Computed values

According to r2SCAN+rVV10, a parallel bilayer of MoSi2N4 with its upper layer shifted 5/12 of the cell's long diagonal from AbBcBbA AbBcBbA stacking (under a vertical pressure of 8 GPa, sites lettered from the bottom, anions in capitals, AbBcBbA BcCaCcB is at 1/3) (remark: not checked against measurements) has an energy (enthalpy) relative to AbBcBbA BcCaCcB stacking of 20.28 meV per unit cell, an interlayer spacing d (between the facing atomic planes) of 2.633 Å and a potential step (top vacuum minus bottom vacuum) of 235.2 mV.